Computed values

Pd3Pt5 (I4/mmm) by PBE → density 17.39 g/cm³, mean distance to the nearest neighbour 2.794 Å, lattice constant a 5.589 Å, lattice constant c 7.917 Å, mean distance from the Pt site to its 12 nearest neighbours 2.796 Å
ScGa2AlO6 (R3) by PBE → density 5.012 g/cm³, mean distance to the nearest neighbour 1.939 Å, lattice constant a 5.072 Å, lattice constant c 13.71 Å, mean distance from the Sc site to its 6 nearest neighbours 2.133 Å
MgZn2O3 (P3m1) by PBEsol → density 4.756 g/cm³, mean distance to the nearest neighbour 1.970 Å, lattice constant a 3.252 Å, lattice constant c 15.48 Å, mean distance from the Mg site to its 4 nearest neighbours 1.968 Å
ordered In0.4Ga0.6N (R3m) by PBEsol → density 6.507 g/cm³, mean distance to the nearest neighbour 1.991 Å, lattice constant a 3.313 Å, lattice constant c 40.97 Å, mean distance from the N site to its 4 nearest neighbours 2.038 Å
MgNi2O4 (Fd-3m) by PBEsol → density 4.977 g/cm³, mean distance to the nearest neighbour 1.944 Å, lattice constant a 8.188 Å, mean distance from the Mg site to its 4 nearest neighbours 1.970 Å
CoGe (Pnma) by PBEsol → density 8.572 g/cm³, mean distance to the nearest neighbour 2.319 Å, lattice constant a 5.378 Å, lattice constant b 3.134 Å, lattice constant c 6.049 Å, mean distance from the Co site to its 10 nearest neighbours 2.555 Å [observed: CoGe (Ni3Sn4 type, C2/m): density 8.24 g/cm³ (pycnometric)]
rutile HfO2 (P4_2/mnm) by PBEsol → density 9.286 g/cm³, mean distance to the nearest neighbour 2.087 Å, lattice constant a 4.839 Å [observed: HfO2 (tetragonal, P42/nmc): density 10.01 g/cm³ (high-temperature phase)]
ReWSe2Te2 (P-6m2) by rev-vdW-DF2 → density 9.336 g/cm³, mean distance to the nearest neighbour 2.631 Å, lattice constant a 3.482 Å, lattice constant c 13.27 Å, mean distance from the Re site to its 6 nearest neighbours 2.534 Å
HfGePbO6 (P2) by PBEsol → density 4.675 g/cm³, mean distance to the nearest neighbour 1.836 Å, lattice constant a 5.830 Å, lattice constant b 6.474 Å, lattice constant c 5.925 Å, β of the conventional cell 118.3 °
TaTiMo2 (P2/m) by PBE → density 10.61 g/cm³, mean distance to the nearest neighbour 2.725 Å, lattice constant a 2.832 Å, lattice constant b 4.411 Å, lattice constant c 5.338 Å, β of the conventional cell 98.97 °
WReTe4 (Cm) by rev-vdW-DF2 → density 9.397 g/cm³, mean distance to the nearest neighbour 2.707 Å, lattice constant a 14.85 Å, lattice constant b 3.406 Å, lattice constant c 6.254 Å, β of the conventional cell 100.4 °
HfWN2 (P-6m2) by PBE → density 12.75 g/cm³, mean distance to the nearest neighbour 2.109 Å, lattice constant a 3.653 Å, lattice constant c 4.399 Å, mean distance from the W site to its 5 nearest neighbours 2.145 Å